Simulation summary

BaGe$_2$ (barium digermanide) in P6/mmm, No. 191, fixed BaSi$_2$ cell / WC / mean density of states in a window of roughly ±0.2 eV centred on E$_F$ 0.598 states/eV per atom / ⟨v$_F$⟩ 5.761 10⁵ m/s
Rh-Pt-Ru compound RhPt$_5$Ru$_4$ in P4/mmm, No. 123 / r2SCAN (remark: doubtful) / mean density of states in a window of roughly ±0.2 eV centred on E$_F$ 1.358 states/eV per atom
Cd-Bi compound CdBi$_2$ in P$\bar{3}$m1, No. 164 / HSE06 / mean density of states in a window of roughly ±0.2 eV centred on E$_F$ 0.325 states/eV per atom / ⟨v$_F$⟩ 9.304 10⁵ m/s
La2In2Ge2O in I4/mmm / LDA+U / mean density of states in a window of roughly ±0.2 eV centred on E$_F$ 0.551 states/eV per atom